| formula | space group | system | method | remark | result |
|---|---|---|---|---|---|
| oxygen vacancy (V_O) close to the interface of indium-terminated InP(001) with HfO₂ | - | 3.3 Å into the amorphous HfO2 from interface 1, the upper cation-terminated (001) face of InP against HfO2, at a site bonded to 4 Hf | HSE06 | one site in one model; one charge is only metastable; not converged with the cell's size; a lower structure may be missing; this method missed its lab check; includes rebonding | defect transition level above the valence band of InP for charge +1 → +2, without lattice relaxation after the transition 1.02 eV; lattice relaxation energy following the vertical +1 → +2 transition 3.67 eV; configuration coordinate displacement ΔQ for the +2/+1 transition 30.3 amu^½ Å |
| hexagonal 2H-WS₂ (P63/mmc) with S sites 2.08% occupied by Sb (7.7×10²⁰ dopants/cm³) | - | layered bulk, neutral dopants in a periodic supercell, undoped r2SCAN+rVV10 lattice parameters, without SOC | HSE06 on r²SCAN+rVV10 geometries | not checked against measurements | shift of the valence band maximum on doping, referenced to the host atomic cores 0.118 eV; Bloch spectral weight of the VB edge 97 %; Sb-projected weight of the valence-band edge 2.7 %; host-core-aligned shift of the conduction band minimum (CBM) with doping 0.006 eV; retained spectral weight at the conduction band minimum (CBM) 97 %; atom-projected weight of Sb at the conduction band edge EC 1.4 % |
| gas-phase addition Mo((CH3)3CN)2Cl2 + SiH2Cl2 → Mo(SiH2ClNC(CH3)3)((CH3)3CN)Cl3 | - | - | r²SCAN-D4//ωB97X-D3(BJ) | not checked against measurements; part of the path wasn't followed, so the barrier may be higher | singlet TS enthalpy relative to isolated reactants (T = 298 K) 59.4 kJ/mol |
| amorphous In-Ga mixed oxide with a molar In-to-Ga ratio of 3:1 | - | O atom (bonded to 2 In and 1 Ga; 2.72 Å from the defect) at interstitial H (charge -1; as a hydroxyl; nearest metals Ga at 2.3 Å, In at 2.6 Å, In at 2.8 Å, Ga at 3.0 Å and In at 3.3 Å) | HSE06 on r²SCAN geometries | such values missed their lab check; a learned potential made the glass; the structure isn't a minimum in HSE06; it may ionize in a larger cell; metals trap two of the electrons, and in HSE06 such forms are almost never as stable as charge +1; includes a lasting rearrangement of the glass | oxygen-17 quadrupolar coupling C_Q 5.13 MHz |
| a single V adatom on monolayer 1T-ZrS2 | - | - | rev-vdW-DF2 | the same calculation in r2SCAN+rVV10 missed its lab check on metal adatoms | adsorption energy relative to the free atom (negative = bound) -4.353 eV |
| NH₃* → NH₂* + H* on Cp-precovered Rh(211) (1.7 Cp/nm²) | - | surface cell area 1.78 nm² | RPBE//rev-vdW-DF2 | the search may have missed a lower arrangement of the layer | activation energy (Ea) relative to the adsorbed reactant state 0.91 eV; reverse barrier referenced to the products adsorbed separately 1.31 eV |
| rhombohedral perovskite AlLaO₃ | - | Er-for-La substitution | HSE06 | this charge state isn't settled | distance between Er and its nearest neighbor O in the +2 charge state 2.31 Å; Er dopant offset from the lattice site at q = +2 0.34 Å; distance between Er and its nearest neighbor O in the 0 charge state 2.36 Å; Er dopant offset from the lattice site at q = 0 0.07 Å |
| AlAs₄In₃ | P4̄3m | Pd-for-In substitution, alloy with an ordered atomic arrangement | HSE06 | - | luminescence band width at 300 K for capture of an electron by the defect with charge 0 0.22 eV |
| gas-phase reaction between WOF₄ and HBr yielding the addition product W(OH)BrF₄ | - | - | PBE0-D3(BJ)//ωB97X-D3(BJ) | not checked against measurements | singlet TS enthalpy relative to isolated reactants (T = 298 K) 71.4 kJ/mol |
| bare C54-TiSi2(001) | - | F atom (bonded to Si and Ti of the surface) of reacted SF4 (split into S (on Si and Ti), 3 × F (on Ti) and F (on Si and Ti)), coverage 0.64 per nm² | PBEsol ΔSCF on r²SCAN+rVV10 geometries | its lab check passed, but had no case like this; the thin slab distorts; the surface is metastable, as it has a lower form; other products may be lower | binding energy of the F 1s photoemission line (zero at the Fermi level, calibrated using one measured line) 685.17 eV |
| Rh_Co defect 0.1 Å beneath the Co/Si-terminated (100) surface of CoSi | - | - | rev-vdW-DF2 | - | perpendicular height of rhodium measured from the outermost atoms of the clean surface 0.12 Å; Rh displacement from the ideal lattice site 0.18 Å; Rh–Si NN distance 2.38 Å; Rh–Co NN distance 2.74 Å; net Bader charge of Rh -0.90 e; maximum host-atom displacement Δr_max 0.10 Å |
| gaseous AsFCl2 | - | name: dichlorofluoroarsine | binary-encounter-Bethe (BEB) theory on G0W0 levels//ωB97X-D3(BJ) | not checked against measurements | total ionisation cross section σ_ion for 12 eV electrons 0.0696 Å²; total ionisation cross section σ_ion for 15 eV electrons 1.23 Å²; total ionisation cross section σ_ion for 20 eV electrons 3.69 Å²; total ionisation cross section σ_ion for 30 eV electrons 7.25 Å²; total ionisation cross section σ_ion for 50 eV electrons 10.3 Å²; total ionisation cross section σ_ion for 70 eV electrons 10.9 Å² |
| (100) germanium with a 2×1 dimer reconstruction and every dimer atom singly H-terminated | - | etch step (*Ge)Ge(OH)3 + H2O(g) + NH3(g) → *GeH + Ge(OH)4(g) + NH3(g) (H2O breaking the last Ge-Ge back bond, with NH3 as the proton's relay; once the site has reacted with 2 H2O), 1.28 nm² surface cell | r²SCAN+rVV10 | - | ZPE correction to the activation energy from the adsorbed state -0.17 eV; ZPE correction to the transition-state energy relative to the separated reactants 0.03 eV; E_coads(with ZPE) − E_coads(without ZPE) for both molecules before reaction 0.20 eV |
| gaseous MnCp(CO)(PH3) | - | name: carbonyl(cyclopentadienyl)(phosphine)manganese | ωB97M-V//ωB97X-D3(BJ) | a ground state's spin is unsure; spin-contaminated | anion energy change on optimisation from the neutral molecule's geometry -0.29 eV |
| dissociation of surface-bound cyclo[CH(SiCl₃)CHCHCHCH] into cyclo[CH(SiCl₂)CHCHCHCH]* and Cl* on Mo₅Si₃(110) terminated by Si | - | - | rev-vdW-DF2 | not checked against measurements | reaction energy with each species adsorbed separately -1.26 eV |
| vacuum-separated ZrO₂ (011) slab containing 12 cation planes and constructed from the non-centrosymmetric orthorhombic structure (space group Pca2_1) | - | polar axis along c, 3 H₂O adsorbed on each surface and 1 H⁺ transferred from the positive to the negative surface per 38 Å² cell | PBEsol on r²SCAN+rVV10 geometries | not checked against measurements | γ_surf (mean of both faces, relative to the crystal and free H2O at 0 K) -0.2 J/m²; energy with respect to the bulk monoclinic (P21/c) phase and isolated H₂O at 0 K 4.1 meV per cation |